Calculated properties

When CoP (cobalt monophosphide) (space group Pnma, orthorhombic) is calculated with DFT-PBEsol, the isotropic shear modulus is 121 GPa, the Young's modulus of a randomly oriented polycrystal is 307 GPa, the polycrystalline Poisson's ratio ν is 0.269, the C11 is 392 GPa, the C12 is 162 GPa and the C13 is 133 GPa. We ran DFT-PBEsol on skutterudite iridium triarsenide and found that its isotropic shear modulus is 90.2 GPa, its Young's modulus of a randomly oriented polycrystal is 224 GPa, its polycrystalline Poisson's ratio ν is 0.242, its C11 is 276 GPa, its C12 is 78.4 GPa and its C13 is 78.4 GPa.